DFT results

Compound, Symmetry, Method, Onset of direct absorption at 1 per μm [eV], Calculated onset above band gap [eV], Onset of direct absorption at 10 per μm [eV], Direct absorption at 589 nm [per μm], Efficiency of an ideal solar cell 0.5 μm thick by direct absorption [%]
tetragonal SrAg₂P₄O₁₂, P4/nbm, r2SCAN shifted to the HSE06 gap, 5.83, 1.22, 7.73, 0.00, 0.0